When Tl3AlF6 in I4/m is calculated with HSE06, the calculated least direct gap is 4.89 eV.

We ran r²SCAN on MgCuAl in Imma, No. 74 and found that its density is 4.10 g/cm³, its energy above competing phases is 10 meV/atom, its cohesive energy is 3.27 eV/atom and its states at Fermi level is 0.20 per eV per atom.